DFT results

With PBE+D3(BJ), we obtain for a two-dimensional crystal of LuTlAsCl in #160 (2 layers) a mean nearest-neighbor separation of 2.818 Å, a vertical distance between the top and bottom atoms of 13.07 Å and a mean interlayer distance of 8.121 Å. With DFT (PBE), we obtain for the NbWSi$_{4}$ (100) surface in #12 (8.0 Å film) a mean nearest-neighbor separation of 2.568 Å, a geometric slab thickness excluding atomic radii of 6.433 Å and a shortest interatomic contact of 2.547 Å. With DFT (PBEsol), we obtain for the hcp aluminum (10$\bar{1}$0) surface (9.8 Å film) a mean nearest-neighbor separation of 2.806 Å, a geometric slab thickness excluding atomic radii of 8.015 Å and a shortest interatomic contact of 2.799 Å. Calculations on the (11-20) surface of CeNiAs in P63/mmc (8.1 Å film) with DFT (PBEsol) yield a mean nearest-neighbor separation of 2.496 Å, a geometric slab thickness excluding atomic radii of 6.373 Å and a shortest interatomic contact of 2.305 Å. With DFT (PBEsol), we obtain for a (100) slab of diplatinum silicide (Pt$_{2}$Si) in #139 (5.9 Å film) a mean nearest-neighbor separation of 2.417 Å, a geometric slab thickness excluding atomic radii of 3.927 Å and a shortest interatomic contact of 2.406 Å. Calculations on a two-dimensional crystal of β-magnesium chloride in #164 (3 layers) with rev-vdW-DF2 yield a mean nearest-neighbor separation of 2.507 Å, a vertical distance between the top and bottom atoms of 14.43 Å and a mean interlayer distance of 5.839 Å. Calculations on a (10$\bar{1}$1) slab of GST124 (GeSb$_{2}$Te$_{4}$) in #166 (3.8 Å film) with DFT (PBEsol) yield a mean nearest-neighbor separation of 2.880 Å, a geometric slab thickness excluding atomic radii of 3.887 Å and a shortest interatomic contact of 2.839 Å. With DFT (PBEsol), we obtain for the (110) surface of YSc3InN5 in I4mm (9.2 Å film) a mean nearest-neighbor separation of 2.203 Å, a geometric slab thickness excluding atomic radii of 7.150 Å and a shortest interatomic contact of 2.110 Å. With r²SCAN+D3(BJ), we obtain for a two-dimensional crystal of BiSb$_{5}$Te$_{9}$ in #8 (1 layer) a mean nearest-neighbor separation of 3.025 Å, a vertical distance between the top and bottom atoms of 7.463 Å, an a-axis length of 4.276 Å and a cell length b of 22.26 Å. With DFT (r2SCAN), we obtain for a (001) slab of zinc sulfide (ZnS) in #136 (7.6 Å film) a mean nearest-neighbor separation of 2.250 Å, a geometric slab thickness excluding atomic radii of 6.033 Å and a shortest interatomic contact of 2.231 Å. With DFT (PBEsol), we obtain for the body-centered cubic niobium (110) surface (4.6 Å film) a mean nearest-neighbor separation of 2.663 Å, a geometric slab thickness excluding atomic radii of 2.103 Å and a shortest interatomic contact of 2.663 Å. With DFT (PBEsol), we obtain for the (10-10) surface of cinnabar-type HgSe in P3121 (6.1 Å film) a mean nearest-neighbor separation of 2.522 Å, a geometric slab thickness excluding atomic radii of 4.117 Å and a shortest interatomic contact of 2.492 Å. With DFT (PBE), we obtain for the NaMnP (100) surface in #129 (3.8 Å film) a mean nearest-neighbor separation of 2.458 Å, a geometric slab thickness excluding atomic radii of 2.437 Å and a shortest interatomic contact of 2.228 Å. Calculations on the ordered Ge$_{0.5}$SiSn$_{0.5}$C (100) surface in #119 (3.5 Å film) with DFT (r2SCAN) yield a mean nearest-neighbor separation of 1.954 Å, a geometric slab thickness excluding atomic radii of 5.730 Å and a shortest interatomic contact of 1.769 Å. With DFT (r2SCAN), we obtain for the KAgBr$_{2}$ (10$\bar{1}$0) surface in #164 (7.3 Å film) a mean nearest-neighbor separation of 2.925 Å, a geometric slab thickness excluding atomic radii of 5.717 Å and a shortest interatomic contact of 2.813 Å. With DFT (PBE), we obtain for the TiVO$_{4}$ (100) surface in #65 (13.0 Å film) a mean nearest-neighbor separation of 1.845 Å, a geometric slab thickness excluding atomic radii of 12.79 Å and a shortest interatomic contact of 1.748 Å. With DFT (r2SCAN), we obtain for the (0001) surface of MgCuO3 in R-3 (18.2 Å film) a mean nearest-neighbor separation of 1.909 Å, a geometric slab thickness excluding atomic radii of 15.86 Å and a shortest interatomic contact of 1.831 Å. Calculations on the TaWCO (11$\bar{2}$0) surface in #156 (9.1 Å film) with DFT (PBE) yield a mean nearest-neighbor separation of 1.984 Å, a geometric slab thickness excluding atomic radii of 9.099 Å and a shortest interatomic contact of 1.879 Å. With DFT (PBE), we obtain for the HfSnO$_{4}$ (001) surface in #14 (5.4 Å film) a mean nearest-neighbor separation of 1.981 Å, a geometric slab thickness excluding atomic radii of 4.331 Å and a shortest interatomic contact of 1.950 Å. With DFT (LDA), we obtain for the ordered Ga$_{0.125}$Al$_{0.875}$ (11$\bar{2}$0) surface in #166 (5.5 Å film) a mean nearest-neighbor separation of 2.751 Å, a geometric slab thickness excluding atomic radii of 4.257 Å and a shortest interatomic contact of 2.748 Å. With DFT (PBEsol), we obtain for a film with its surfaces parallel to the (001) planes of ordered W$_{0.5}$Mo$_{0.5}$ (about 13 Å thick ({110} on the underlying cubic axes), with Re for the outermost Mo) a mean nearest-neighbor separation of 2.665 Å, a vertical distance between the top and bottom atoms of 11.02 Å and a distance from a substituent to the closest unsubstituted atom of the slab of 2.611 Å. With DFT (PBE), we obtain for the Al$_{3}$P$_{2}$As (11$\bar{2}$0) surface in #156 (5.9 Å film) a mean nearest-neighbor separation of 2.376 Å, a geometric slab thickness excluding atomic radii of 4.551 Å and a shortest interatomic contact of 2.336 Å. With DFT (PBE), we obtain for the ordered GaP$_{0.8}$As$_{0.2}$ (010) surface in #8 (7.9 Å film) a mean nearest-neighbor separation of 2.370 Å, a geometric slab thickness excluding atomic radii of 6.572 Å and a shortest interatomic contact of 2.346 Å. Calculations on the ordered WGe$_{0.5}$Si$_{1.5}$ (010) surface in #38 (6.9 Å film) with DFT (PBE) yield a mean nearest-neighbor separation of 2.546 Å, a geometric slab thickness excluding atomic radii of 5.192 Å and a shortest interatomic contact of 2.480 Å.